First-principles data

wurtzite ZnO [P63mc], N on O's site next to a vacancy of Zn, charge 0, spin 1/2, about C1 symmetry, nucleus: Zn with 3 O at 1.96 to 1.99 Å and 1 N at 1.99 Å, 1.99 Å from the atom with the most spin by HSE06 hybrid DFT (remark: this charge is never the stable one; the isotropic part lacks core polarization) → isotropic hyperfine coupling constant of ⁶⁷Zn -13.8 MHz, axial component (A∥ − A$_{iso}$)/2 of the ⁶⁷Zn hyperfine tensor 2.36 MHz